Simulation summary

Cu₂O(100) with bridging OH at an areal density of 5.6/nm², standing in for copper's native oxide, reaction C5H7O2* + H* → Hacac at a full inhibitor layer of acetylacetone (enol) (bound by Hacac + OH* → C5H7O2* + H2O; 2.8 per nm²), simulation cell cross-section 1.43 nm² by r2SCAN+rVV10 (remark: this method missed its lab check on layers' densities and losses; the saddle may be that of another motion) => barrier height 1.87 eV
SiCl₄/α-quartz SiO₂(0001) (bare, Si–O–Si-terminated), undissociated, 0.70 molecules/nm² by r2SCAN+rVV10 => smallest interatomic distance between non-bonded adsorbate Cl and surface Si atoms 3.68 Å, largest change in silicon-chlorine bond length on adsorption 0.003 Å
bis(N,N'-diisopropylacetamidinato)nickel adsorbed on hydroxylated α-Al2O3(0001), with 15.3 bridging OH per nm², undissociated, 0.73 molecules/nm² by r2SCAN+rVV10 => adsorption-induced deformation energy of the surface 0.04 eV, adsorbate strain energy (distortion/interaction analysis) 0.11 eV, interaction energy of adsorbate and substrate frozen in their adsorbed geometries -1.42 eV, nonlocal vdW term of the adsorption energy -0.90 eV
bare (110) face of molybdenum, reaction MoO2Cl2 → MoO2Cl* + Cl* at a full inhibitor layer of methanethiol (bound by MeSH → CH3S* + ½ H2; 7.8 per nm²), simulation cell cross-section 1.54 nm² by r2SCAN+rVV10 (remark: an inhibitor lifts off the surface, over an unknown barrier; an unconfirmed saddle; includes a rearrangement of the surface; the inhibitors move aside, over an unknown barrier) => Bader charge of the reacting Cl atom at the transition state -0.73 e
bond-breaking step that turns adsorbed AlCl₃ into adsorbed AlCl₂ plus chlorine adatom on Al/Rh-terminated RhAl(110) by optB88-vdW//rev-vdW-DF2 (remark: this method puts whole depositions too far uphill) => ΔE_rxn (species adsorbed separately) -0.12 eV
H interstitial in an amorphous Ga-Zn mixed oxide (Ga:Zn = 1:5 by moles of metal), sample #7, 150 atoms by HSE06 + transition-state theory with r2SCAN prefactors (remark: a learned potential made the glass; the activation energy is too high, to judge by measurements) => Ea of defect diffusion in charge state +1, 100–400 °C 1.35 eV, log10 of the Arrhenius prefactor of the diffusivity in cm²/s for charge +1 between 100 and 400 °C -1.0
isolated neutral H–Rh diatomic system, lowest electronic state found, relative to the separated-atom limit by scalar-relativistic r2SCAN (remark: not checked against measurements) => pair potential V(r) at r = 1.2 Å -1.364 eV, pair potential V(r) at r = 1.3 Å -2.357 eV
O₂(ads) → 2 O(ads) on acac-covered Ru(0001) (2.5 ligands nm⁻²), 1.59 nm² cell, acac: acetylacetonate by harmonic transition-state theory on rev-vdW-DF2 (remark: this method missed its lab check on clean surfaces' barriers; the barrier may be far too high, as the top wasn't joined to the reactant; any barrier to entering the layer is left out; no saddle, as the path falls straight to the products) => log10(sr) at 300 °C, with sr the reactive sticking coefficient without blocking by the layer 0.0
an isolated pair of neutral Mg and Sb atoms, lowest electronic state found, spin-unrestricted by scalar-relativistic CCSD(T) (remark: unlike r2SCAN's) => 2M_S at R = 0.3 Å 1
amorphous InGaZnO₄ containing an O_i defect, at a site where it rests at charge 0 as a peroxide ion, with O bonded to Zn at 2.05 Å, Ga at 2.07 Å, and O bonded to Ga at 1.95 Å, Zn at 2.10 Å, In at 2.28 Å by HSE06 (remark: a learned potential made the glass; not checked against measurements, and a related check on crystals missed; a single hole may be bound too weakly; one site in one model) => effective U of the defect -0.09 eV
amorphous In-Ga-O with In:Ga = 1:1, O atom (bonded to 2 In and 1 Ga; 3.25 Å from the defect) at interstitial H (charge -1; as a hydroxyl; nearest metals In at 2.7 Å, In at 2.7 Å, Ga at 2.9 Å, In at 3.0 Å and In at 3.0 Å) by LAK on r2SCAN geometries (remark: such values missed their lab check; a learned potential made the glass; metals trap two of the electrons, and in HSE06 such forms are almost never as stable as charge +1) => ¹⁷O quadrupolar coupling constant C_Q 4.87 MHz
aqueous [VO(C₂H₅NO₂)(OH)₂(H₂O)₂]⁺ ion, distorted octahedral, singlet, ligand bound by 1 carboxyl O, protonated at amine N; ligand, in any protonation state: glycinate by B3LYP-D4/C-PCM with no outer waters => oxygen–hydrogen bond length for the most positive hydrogen 0.971 Å, ZPE correction 427.9 kJ mol⁻¹, CN(V) 6
the gas-phase dissociative electron attachment e⁻ + TeBr → Te⁻ + Br by r2SCAN-D4//ωB97X-D3(BJ) (remark: not checked against measurements) => 0 K thermochemical limit for the reaction 0.41 eV
hydroxylated m-HfO₂(1̄11) with 2.3 terminal and 2.3 bridging OH groups per nm², band of the Hf-O stretch of OH bonded to Hf (mixed with the torsion of OH bonded to Hf; one mode per cell) at the reacting site before the step OH* + EtSH → SEt* + H2O, supercell cross-section 1.3 nm² by PBEsol (remark: such values missed their lab check in r2SCAN+rVV10) => harmonic frequency ω 508 cm^-1
β-Si3N4(0001) with 6.0 NH2 and 6.0 NH per nm², band of the skeletal bend at CH bonded to two C and Hf (the lower in wavenumber of 2 such; 2 modes per cell) at the reacting site after the step N-H* + HfCp(NMe2)3 → N-Hf(C5H5)(NMe2)2* + HNMe2, 1.5 nm² cell by PBEsol (remark: not checked against measurements; the product may have lower forms) => integrated IR absorption intensity per cell, polarised along the surface normal 2.3 km/mol
the aqueous reaction HBr + Al(OH)2(NHAl(OH)2(H2O))(H2O) → Al(OH)2(NH2)(H2O) + AlBr(OH)2(H2O), undissociated molecules at 1 mol/L in pure water, no explicit solvent by DLPNO-CCSD(T)/CBS//B3LYP-D4 plus ωB97M-V/SMD solvation (remark: checked against only a few measurements) => free energy of reaction ΔGr (T = 25 °C) -75.1 kJ mol⁻¹